We ran PBE0-D3(BJ)//ωB97X-D3(BJ) on the gas-phase dissociative ionization e⁻ + MoCl(NMe2) → MoCl + NMe2⁺ + 2 e⁻ (remark: not checked against measurements; a ground state's spin is unsure; the ion is taken intact, though it has a lower isomer) and found that its thermochemical threshold energy at 0 K is 11.61 eV. When the reaction CClBr₂(g) + e⁻ → CClBr(g) + Br⁻(g) is calculated with ωB97M-V//ωB97X-D3(BJ) (remark: not checked against measurements), the thermochemical threshold energy at 0 K is -1.06 eV. When the gas-phase dissociative electron attachment e⁻ + IrMeCl2 → IrMeCl⁻ (rearranged) + Cl is calculated with PBE0-D3(BJ)//ωB97X-D3(BJ) (remark: not checked against measurements; a ground state's spin is unsure), the thermochemical threshold energy at 0 K is 1.42 eV. We ran B2GP-PLYP-D3(BJ)//ωB97X-D3(BJ) on the gas-phase dissociative electron attachment e⁻ + TiCp2Me2 → TiCp2Me + CH3⁻ (remark: not checked against measurements) and found that its thermochemical threshold energy at 0 K is 2.01 eV.